Computed values

Calculations on N2H4(ad) → 2 NH2(ad) on Mo(321) (CH2CHCH2 precoverage: 2.7 nm⁻²) (1.11 nm² of surface per periodic cell) with RPBE//rev-vdW-DF2 (remark: any barrier to entering the layer is left out) yield an ETS relative to the gas-phase reactant of -0.12 eV.
With optB88-vdW//rev-vdW-DF2, we obtain for the dissociative step O2* → 2 O* on the Ir(111) slab precovered to 2.5 Me-amd nm⁻² (1.61 nm² cell, Me-amd: N,N'-dimethylacetamidinate) (remark: the same calculation in rev-vdW-DF2 missed its lab check on clean surfaces' barriers; any barrier to entering the layer is left out) an ETS relative to the gas-phase reactant of -1.94 eV.
Calculations on the reaction CH3CH(CH3)OH* → CH3CH(CH2)OH* + H* on Ru(0001) precovered with 1.3 DMPD per nm² (1.59 nm² cell, dmpd: 2,4-dimethylpentadienyl) with rev-vdW-DF2 (remark: this method missed its lab check on clean surfaces' barriers; any barrier to entering the layer is left out) yield an ETS relative to the gas-phase reactant of -0.08 eV.
Calculations on the reaction SiH4* → SiH3* + H* on Si-terminated IrSi(011) (axes b < a < c) precovered with 8.9 Cl per nm² (1.57 nm² of surface per periodic cell) with RPBE//rev-vdW-DF2 (remark: any barrier to entering the layer is left out) yield an ETS relative to the gas-phase reactant of 1.26 eV.
Calculations on CH3CH(CH3)OH* dissociation to CH3CH(CH2)OH* and H* on the Rh(111) surface with 1.9 preadsorbed EtCp ligands per nm² (1.57 nm² of surface per periodic cell) with RPBE//rev-vdW-DF2 (remark: any barrier to entering the layer is left out) yield an ETS relative to the gas-phase reactant of 1.08 eV.
With rev-vdW-DF2, we obtain for the reaction AlH3(N(CH3)3)* → AlH3* + N(CH3)3* on Al/Rh-terminated RhAl(110) precovered with 15.8 Rh per nm² (1.01 nm² cell) (remark: this method missed its lab check on clean surfaces' barriers; only an estimate, as no saddle converged) an ETS relative to the gas-phase reactant of -1.93 eV.
With RPBE//rev-vdW-DF2, we obtain for the elementary step MoF5* → MoF4* + F* on the Si termination of Mo3Si(110) at 7.4 nm⁻² Cl precoverage (1.35 nm² of surface per periodic cell) (remark: the saddle has no imaginary mode on a rigid slab; the layer rearranges into a higher form than its reference, and a lower one may exist; any barrier to entering the layer is left out) an ETS relative to the gas-phase reactant of 1.62 eV.
With rev-vdW-DF2, we obtain for the splitting of surface-bound WCl5 into adsorbed WCl4 and one chlorine adatom on the silicon-terminated (112) face of tetragonal WSi2 precovered with 18.5 tungsten atoms per square nanometer (1.24 nm² of surface per periodic cell) (remark: this method missed its lab check on clean surfaces' barriers; the layer is metastable; the saddle is mainly another motion than the bond's breaking; further bonds break past the saddle) an ETS relative to the gas-phase reactant of -7.96 eV and a coverage-induced shift of the transition-state energy from its clean-surface value, both relative to the gas phase of -5.16 eV.
Calculations on the reaction RuCp2* → Ru(cyclo[CCHCHCHCH])(Cp)* + H* on Al-terminated RuAl(100) precovered with 22.3 Ru per nm² (1.61 nm² of surface per periodic cell) with RPBE//rev-vdW-DF2 (remark: the program warned about an electronic state; the search may have missed a lower arrangement of the layer) yield an ETS relative to the gas-phase reactant of -2.05 eV.
With r2SCAN+rVV10//rev-vdW-DF2, we obtain for the reaction TiCpCl3* → TiCpCl2* + Cl* on Al-terminated γ-TiAl(110) precovered with 17.5 Al per nm² (1.37 nm² cell) (remark: the same calculation in rev-vdW-DF2 missed its lab check on clean surfaces' barriers; the energy of spin polarization is rev-vdW-DF2's; the slab's lower magnetic state isn't used) an ETS relative to the gas-phase reactant of -1.23 eV.
Calculations on the reaction Co(iPr-amd)2* → Co(CH3CH(CH3)NC(CH3)NC(CH3)CH3)(iPr-amd)* + H* on Co/Si-terminated CoSi(100) precovered with 3.8 I per nm² (1.56 nm² cell, iPr-amd: N,N'-diisopropylacetamidinate) with RPBE//rev-vdW-DF2 (remark: the program warned about an electronic state; the search may have missed a lower arrangement of the layer; any barrier to entering the layer is left out; may be bound too weakly, as this method favours another spin) yield an ETS relative to the gas-phase reactant of 2.18 eV.
Calculations on the reaction SiH2Cl2* → SiH2Cl* + Cl* on Si-terminated NbSi2(10-12) precovered with 16.3 F per nm² (1.53 nm² cell) with rev-vdW-DF2 (remark: this method missed its lab check on clean surfaces' barriers; the layer has a lower arrangement that the search missed; the barrier may be far too high, as the path may not begin at the reactant's lowest pose; the surface itself rearranges; counts from the reactant's rearranged layer; the top may be too high, as its layer is in a higher form than the reactant's; may include a further rebuilding of the surface) yield an ETS relative to the gas-phase reactant of 5.07 eV.
With rev-vdW-DF2, we obtain for the reaction TiCpCl3* → TiCpCl2* + Cl* on Si-terminated C54-TiSi2(111) precovered with 7.3 CH3 per nm² (1.36 nm² of surface per periodic cell) (remark: this method missed its lab check on clean surfaces' barriers; the barrier may be too high, as the path starts above the reactants' lowest state; the surface itself rearranges; counts from the reactant's rearranged layer; the top may be too high, as its layer is in a higher form than the reactant's; may include a further rebuilding of the surface) an ETS relative to the gas-phase reactant of 0.55 eV.
Calculations on the reaction SiHCl3* → SiCl3* + H* on Si-terminated tetragonal MoSi2(112) precovered with 8.1 CO per nm² (1.24 nm² cell) with r2SCAN+rVV10//rev-vdW-DF2 (remark: the same calculation in rev-vdW-DF2 missed its lab check on clean surfaces' barriers; the layer has a lower arrangement that the search missed; the surface itself rearranges; counts from the reactant's rearranged layer; the top may be too high, as its layer is in a higher form than the reactant's; may include a further rebuilding of the surface; any barrier to entering the layer is left out; only an estimate, as no saddle converged) yield an ETS relative to the gas-phase reactant of 0.38 eV.
Calculations on SiH3N(CH3)2* → SiH2N(CH3)2* + H* on the Si-terminated NiSi2(111) surface with 1.7 PF3/nm² preadsorbed (1.15 nm² of surface per periodic cell) with RPBE//rev-vdW-DF2 (remark: the barrier may be too high, as the path starts above the reactants' lowest state; the saddle has no imaginary mode on a rigid slab; any barrier to entering the layer is left out) yield an ETS relative to the gas-phase reactant of 0.42 eV.
Calculations on the reaction Ni(acac)2* → Ni(CH3C(O)CHC(CH2)O)(acac)* + H* on Ni/Si-terminated NiSi(111) precovered with 2.6 N(CH3)2 per nm² (1.54 nm² cell, acac: acetylacetonate) with rev-vdW-DF2 (remark: this method missed its lab check on clean surfaces' barriers; a lower path, on which other bonds change too, may exist; only an estimate, as no saddle converged) yield an ETS relative to the gas-phase reactant of 0.60 eV.
Calculations on the elementary step SiCl2* → SiCl* + Cl* on the Si termination of CoSi2(111) at 10.8 nm⁻² O precoverage (1.12 nm² of surface per periodic cell) with optB88-vdW//rev-vdW-DF2 (remark: the same calculation in rev-vdW-DF2 missed its lab check on clean surfaces' barriers; the layer has a lower arrangement that the search missed; the surface itself rearranges; the layer rearranges into a lower form than its reference; may include a further rebuilding of the surface; only an estimate, as no saddle converged) yield an ETS relative to the gas-phase reactant of -1.43 eV and a coverage-induced shift of the transition-state energy from its clean-surface value, both relative to the gas phase of 0.03 eV.
Calculations on the elementary step AlI3* → AlI2* + I* on the Al termination of Al3Ti(110) at 8.6 nm⁻² Br precoverage (1.4 nm² of surface per periodic cell) with r2SCAN+rVV10//rev-vdW-DF2 (remark: the same calculation in rev-vdW-DF2 missed its lab check on clean surfaces' barriers; the layer has a lower arrangement that the search missed; the surface itself rearranges; counts from the reactant's rearranged layer; the top may be too high, as its layer is in a higher form than the reactant's; may include a further rebuilding of the surface) yield an ETS relative to the gas-phase reactant of 0.65 eV.